Computed values

tetragonal WSi2 (I4/mmm), 0.2 at% W above stoichiometry; RPBE + transition-state theory with r2SCAN vibrations (remark: the same calculation in r2SCAN missed its lab check on diffusion in compounds; may not be converged with the cell's size; a lower path may exist); Arrhenius activation energy at 300 °C of the net-transport (not tracer) diffusivity of W (in the basal plane): 1.12 eV; log10 of the net-transport (not tracer) diffusivity of W in cm²/s at 100 °C (in the basal plane): -20.1; log10 of the net-transport (not tracer) diffusivity of W in cm²/s at 300 °C (in the basal plane): -14.8; log10 of the net-transport (not tracer) diffusivity of W in cm²/s at 400 °C (in the basal plane): -13.4